Calculations on La2AgSi3 (P-6m2) with PBEsol yield a density of states within about 0.2 eV of the Fermi level of 0.623 states/eV per atom, a shear modulus (Hill average) of 38.31 GPa, a Young's modulus (Hill average) of 100.1 GPa, an elastic constant C11 of 134.1 GPa, an elastic constant C12 of 84.55 GPa and an elastic constant C13 of 57.05 GPa. With optPBE-vdW, we obtain for Ga$_2$YLa (Amm2) a volume of 26.4 Å³ per atom. With HISS, we obtain for AgAuCuNbTe4 (P222) a calculated band gap of 1.60 eV. With rVV10, we obtain for Nb2S3O (Pm) a formation energy of -1.46 eV per atom.